{"compound": "Al-on-Si substitution near the SiO₂/polar Al₀.₂₅Ga₀.₇₅N interfaces", "system": "SiO₂/Al₀.₂₅Ga₀.₇₅N interface #2 (N-polar, (0001̄)), 5.7 Å on the amorphous SiO₂ side, bonded to 4 O", "method": "r2SCAN", "remark": "one site in one model; a metastable level in HSE06; includes a wider rearrangement of the stack; involves a charge at which the stack's own anions bond to each other; not converged with the cell's size; the same calculation in HSE06 missed its lab check", "transition level above valence band of Al0.25Ga0.75N (+2/+1) [eV]": 0.15}